Calculated properties

At the PBE+D3(BJ) level, Bi2MnSe2Te2 (R3m) (+1% biaxial strain in the (0001) plane) shows an a of 4.204 Å, a cell length c of 38.56 Å, a density of 7.480 g/cm^3, an average nearest-neighbour interatomic distance of 2.877 Å, a minimum first-shell distance around Bi of 2.876 Å and a d_max from Bi to its first coordination shell of 3.224 Å.
According to DFT (PBE), InBPSb (R3m) (remark: without LO-TO splitting) has an ω_max(Γ) of 663 cm-1.
At the DFT (LDA) level, Zn2SrP2 (P-3m1) (+3% shear strain between [11-20] and [0001]) shows a harmonic average of the effective mass of holes over crystal directions of 0.213 m_0, an energy difference ΔE with respect to the unstrained lattice of 2.308 meV/atom and a shear stress τ of 1.267 GPa.
According to MACE-MPA-0 (machine-learned potential), TmNaO2 (I4_1/amd) (+1.5% biaxial strain in the (001) plane) has an energy difference ΔE with respect to the unstrained lattice of 4.188 meV/atom and an average in-plane stress (σxx + σyy)/2 (tensile > 0) of 3.297 GPa.
According to MACE-MPA-0 (machine-learned potential), SnSi5C6 (P3m1) has a formation energy of -0.03 eV atom⁻¹.
According to PET-OMat-S (machine-learned potential), Mn2PtNi5 (P4/mmm) (remark: without LO-TO splitting) has an ω_max(Γ) of 275 cm-1.
At the DFT (PBE) level, PtCoHf2Si4 (Pm) (+4.5% biaxial strain in the (001) plane, other dimensions held) shows an average DOS within approximately ±0.2 eV of the Fermi level of 0.451 states/eV per atom.
At the EAM (force field) level, Al5Cu3 (Pm) (-2.4% biaxial strain in the (001) plane) shows an energy difference ΔE with respect to the unstrained lattice of 18.29 meV/atom and an average in-plane stress (σxx + σyy)/2 (tensile > 0) of -9.412 GPa.